DFT results

## Cd4Br5Cl3 [Pm]
r²SCAN+D3(BJ) results
average distance from Br to its 3 nearest neighbors: 2.769 Å
average distance from Cl to its 3 nearest neighbors: 2.665 Å

## BrCl3Sr4Te2 [Cm]
r²SCAN+D3(BJ) results
average distance from Br to its 3 nearest neighbors: 3.045 Å
average distance from Cl to its 3 nearest neighbors: 2.967 Å

## BrCl5Na2Th [Cm]
r²SCAN+D3(BJ) results
average distance from Br to its 3 nearest neighbors: 2.905 Å
average distance from Cl to its 3 nearest neighbors: 2.770 Å